Simulation summary

Mn₃Ba₃N₅ (space group P-1) by r2SCAN shifted to the HSE06 gap => refractive index at 589 nm at 44° to the c axis 3.37, refractive index at 589 nm for light polarized at 41° to a 3.24, principal refractive index at 589 nm (25° from b) 4.06
Cu2Zn3(SO4)2(OH)6·4H2O (space group P-1) by r2SCAN meta-GGA => net spin moment 0.00 μB per atom